First-principles data

At the MACE-MPA-0 (machine-learned potential) level, Ba$_2$ScO$_3$ [Immm, #71] shows a minimum optical phonon frequency ω$_{min}$ at the Γ point (imaginary modes negative) of 69.50 cm⁻¹.
According to DFT (PBEsol), Rb$_2$CuAuO$_4$ [Amm2, #38] has a minimum optical phonon frequency ω$_{min}$ at the Γ point (imaginary modes negative) of 59.38 cm⁻¹.
At the r2SCAN meta-GGA level, GaAl$_2$P$_3$ [I-4m2, #119] (P = 2 GPa) shows a volume of 20.0 A^3/atom.
At the HSE06 hybrid DFT level, MoPt2-type WPt$_2$ shows a mean density of states in a window of roughly ±0.2 eV centred on E$_F$ of 0.431 states/eV per atom and a mean Fermi speed of 6.840 10⁵ m/s.
According to DFT (PBEsol), Ag$_2$Pd$_3$Zn [P4/mmm, #123] (remark: without LO-TO splitting) has a highest Γ-point phonon frequency of 227 cm⁻¹.
At the DFT (PBEsol) level, CuPS [Pnma, #62] shows a ΔH$_f$ of -0.27 eV per atom.
According to r2SCAN meta-GGA, Ta3Cr [P4/mmm] has a minimum optical phonon frequency ω$_{min}$ at the Γ point (imaginary modes negative) of 89.71 cm⁻¹.
According to PBEsol+SOC, Ba3FeBi2O9 [P-3m1] has a magnetization M of 0.28 Bohr magnetons per atom.
At the HSE06 hybrid DFT level, IrNiSi$_2$ [Pmm2, #25] shows a minimum optical phonon frequency ω$_{min}$ at the Γ point (imaginary modes negative) of 131.6 cm⁻¹.
According to r2SCAN meta-GGA, CaIr2SiGe [I4mm] has a ρ × λ parallel to the c axis of 14.69 10⁻¹⁶ Ω m².
At the r2SCAN meta-GGA level, CsKNaSb [P-3m1] (-1.5% uniaxial strain along [11-20]) shows a volume of 41.5 A^3/atom.
At the r2SCAN meta-GGA level, Mg2CdO3 [P42/mmc] (on the lattice of Mg2ZnO3) shows a computed band gap E$_g$ of 1.73 eV.
According to DFT (PBEsol), Zr$_5$W [C2/m, #12] has a mean density of states in a window of roughly ±0.2 eV centred on E$_F$ of 1.306 states/eV per atom, a Hill-averaged shear modulus G$_H$ of 40.56 GPa, an E$_{VRH}$ of 107.8 GPa, a Poisson's ratio from the Hill-averaged bulk and shear moduli of 0.328, a speed of sound (longitudinal, polycrystalline) of 4.328 km/s and an aggregate shear-wave velocity V$_S$ of 2.188 km/s.
At the r2SCAN meta-GGA level, MoRu$_5$Al$_4$ [P4/mmm, #123] shows a ΔH$_f$ of -0.59 eV per atom.
According to M06-HF, Cs$_2$NaInBr$_3$Cl$_3$ [Fmm2, #42] has a computed band gap E$_g$ of 9.15 eV.
At the HSEsol level, Ti2InN [P63/mmc] shows a mean density of states in a window of roughly ±0.2 eV centred on E$_F$ of 0.396 states/eV per atom.